First-principles data

r2SCAN meta-GGA predicts that Zr8CN [Fm-3m] has a N(E) within ~0.2 eV of EF of 0.958 states/eV per atom.
DFT (PBEsol) gives CsSrI3 [Cmcm] a volume of 46 Å3/atom.
CAM-B3LYP predicts that La2Zr2O5Te2 [I4/mmm, #139] (at 9 GPa) has a computed smallest valence-to-conduction band gap at the same k-point of 4.104 eV.
DFT (PBEsol) predicts that Ag3Ga [Pm-3m, #221] (remark: without LO-TO splitting) has a highest phonon wavenumber at q = 0 (without LO–TO splitting) of 171 cm-1.
PBEsol+SOC gives Fe7Co [R-3m, #166] a magnetic moment per atom of 2.3 μB per atom.
PET-MAD-S 1.6 (machine-learned potential) predicts that K2HSCl [P21/m] has an E_form of -1.4 eV atom⁻¹.
r2SCAN meta-GGA gives InAl3N3As [Pm, #6] (at 8 GPa) a unit cell dimension a of 5.302 angstrom, a lattice constant b of 3.328 angstrom, a unit-cell edge length c of 6.055 angstrom, a D_calc of 4.861 g cm⁻³, an average nearest-neighbour interatomic distance of 1.957 angstrom and a d_min(In–first shell) of 2.159 angstrom.
DFT-LDA predicts that NbIrAl2 [P4/mmm, #123] has a Debye temperature from elastic constants of 432.8 K.
HISS+SOC gives TlSe-type InGaTe2 (at 4 GPa) a computed band-gap energy of 0.0 eV.
DFT (PBEsol) predicts that Hg3ZnSeTe3 [R3m, #160] has a Voigt–Reuss–Hill shear modulus of 15.60 GPa, a polycrystalline Young's modulus (Hill) of 41.99 GPa, a C11 of 69.50 GPa, a C12 of 34.22 GPa, a C13 of 31.05 GPa and a C33 of 77.78 GPa.
optB88-vdW gives Pt3Se4TeS [Cm, #8] a highest zone-center phonon frequency of the computed cell of 270.8 cm-1 and a mixing energy relative to Pt3Se4Te2 and Pt3Se4S2 in the C2/m structure of 5.881 meV/atom.
DFT (PBEsol) gives SrAg2Te2 [I4/mmm, #139] a me* of 0.20 m0.